r²SCAN+rVV10 run on cesium ytterbium telluride CsYbTe₄ in P4/nbm finished: mean Bader charge on cesium atoms = 0.77 e, mean Bader charge on ytterbium atoms = 1.59 e, mean Bader charge on tellurium atoms = -0.59 e
r2SCAN meta-GGA run on scandium aluminum germanide Sc₂AlGe₂ in Immm finished: mean Bader charge on scandium atoms = 1.48 e, mean Bader charge on aluminum atoms = 0.83 e, mean Bader charge on germanium atoms = -1.90 e
r²SCAN+rVV10 run on Y₈AuSb₃Te₄ in R-3m finished: mean Bader charge on yttrium atoms = 1.72 e, mean Bader charge on gold atoms = -2.33 e, mean Bader charge on antimony atoms = -1.85 e, mean Bader charge on tellurium atoms = -1.47 e
r2SCAN meta-GGA run on yttrium platinum germanide Y₄PtGe₈ in Pmm2 finished: mean Bader charge on yttrium atoms = 1.68 e, mean Bader charge on platinum atoms = -1.41 e, mean Bader charge on germanium atoms = -0.66 e
r2SCAN meta-GGA run on rankinite (tricalcium disilicate) finished: mean Bader charge on calcium atoms = 1.63 e, mean Bader charge on silicon atoms = 3.30 e, mean Bader charge on oxygen atoms = -1.64 e
r2SCAN meta-GGA run on Pt-Ag compound PtAg₃ in Pm-3m finished: mean Bader charge on platinum atoms = -0.47 e, mean Bader charge on silver atoms = 0.16 e
r2SCAN meta-GGA run on Na₄Al₃Si₃O₁₂ in P-43n finished: mean Bader charge on sodium atoms = 0.86 e, mean Bader charge on aluminum atoms = 2.58 e, mean Bader charge on silicon atoms = 3.33 e, mean Bader charge on oxygen atoms = -1.72 e
r2SCAN meta-GGA run on Mg-Ni-Cu compound Mg₄NiCu in P4/mcc finished: mean Bader charge on magnesium atoms = 1.33 e, mean Bader charge on nickel atoms = -2.98 e, mean Bader charge on copper atoms = -2.35 e
r²SCAN+rVV10 run on YAuSnSeS2 in Cmcm finished: mean Bader charge on yttrium atoms = 2.02 e, mean Bader charge on gold atoms = -0.05 e, mean Bader charge on tin atoms = 1.10 e, mean Bader charge on selenium atoms = -1.04 e, mean Bader charge on sulfur atoms = -1.01 e
r²SCAN+U run on MgMn3TiO8 in C2/m finished: mean Bader charge on magnesium atoms = 1.76 e, mean Bader charge on manganese atoms = 1.84 e, mean Bader charge on titanium atoms = 2.36 e, mean Bader charge on oxygen atoms = -1.20 e
r2SCAN meta-GGA run on copper rhodium selenide CuRhSe₂ in P2₁/m finished: mean Bader charge on copper atoms = 0.30 e, mean Bader charge on rhodium atoms = 0.37 e, mean Bader charge on selenium atoms = -0.34 e
r2SCAN meta-GGA run on europium indium fluoride EuInF₆ in Fm-3m finished: mean Bader charge on europium atoms = 2.36 e, mean Bader charge on indium atoms = 2.25 e, mean Bader charge on fluorine atoms = -0.77 e
r2SCAN meta-GGA run on Ag2InAl2 in P4/mbm finished: mean Bader charge on silver atoms = -0.75 e, mean Bader charge on indium atoms = 0.19 e, mean Bader charge on aluminum atoms = 0.66 e
r2SCAN meta-GGA run on Hf₂AsP in P6₃/mmc finished: mean Bader charge on hafnium atoms = 1.73 e, mean Bader charge on arsenic atoms = -1.52 e, mean Bader charge on phosphorus atoms = -1.94 e
r2SCAN meta-GGA run on strontium platinum germanide Sr₃Pt₂Ge₄ in C2/m finished: mean Bader charge on strontium atoms = 1.43 e, mean Bader charge on platinum atoms = -1.32 e, mean Bader charge on germanium atoms = -0.41 e
r2SCAN meta-GGA run on strontium iridium palladium nitride Sr₂IrPdN in P4/mmm finished: mean Bader charge on strontium atoms = 1.39 e, mean Bader charge on iridium atoms = -0.28 e, mean Bader charge on palladium atoms = -1.19 e, mean Bader charge on nitrogen atoms = -1.32 e
r2SCAN meta-GGA run on CuCrGeS₄ in Imma finished: mean Bader charge on copper atoms = 0.60 e, mean Bader charge on chromium atoms = 1.41 e, mean Bader charge on germanium atoms = 1.39 e, mean Bader charge on sulfur atoms = -0.85 e
r²SCAN+U run on barium iron platinum oxide Ba₃Fe₂PtO₉ in P6₃mc finished: mean Bader charge on barium atoms = 1.61 e, mean Bader charge on iron atoms = 1.92 e, mean Bader charge on platinum atoms = 1.62 e, mean Bader charge on oxygen atoms = -1.14 e
r2SCAN meta-GGA run on Cr-Co-Rh compound Cr₅CoRh₆ in Immm finished: mean Bader charge on chromium atoms = 0.83 e, mean Bader charge on cobalt atoms = 0.22 e, mean Bader charge on rhodium atoms = -0.73 e
r2SCAN meta-GGA run on Rb₂TcCl₂F₄ in C2/m finished: mean Bader charge on rubidium atoms = 0.90 e, mean Bader charge on technetium atoms = 2.21 e, mean Bader charge on chlorine atoms = -0.61 e, mean Bader charge on fluorine atoms = -0.70 e
r2SCAN meta-GGA run on Y-W-Fe compound YW₂Fe₁₀ in Immm finished: mean Bader charge on yttrium atoms = 1.67 e, mean Bader charge on tungsten atoms = 0.07 e, mean Bader charge on iron atoms = -0.18 e
r²SCAN+rVV10 run on dichlorodiammineplatinum(II) (Pt(NH₃)₂Cl₂) in P4/mnc finished: mean Bader charge on platinum atoms = 0.66 e, mean Bader charge on nitrogen atoms = -1.06 e, mean Bader charge on hydrogen atoms = 0.43 e, mean Bader charge on chlorine atoms = -0.57 e
r2SCAN meta-GGA run on Ba2Ag3Al in Fmmm finished: mean Bader charge on barium atoms = 1.25 e, mean Bader charge on silver atoms = -0.91 e, mean Bader charge on aluminum atoms = 0.22 e
r2SCAN meta-GGA run on ScIrCuAl in F-43m finished: mean Bader charge on scandium atoms = 1.57 e, mean Bader charge on iridium atoms = -2.68 e, mean Bader charge on copper atoms = -0.56 e, mean Bader charge on aluminum atoms = 1.67 e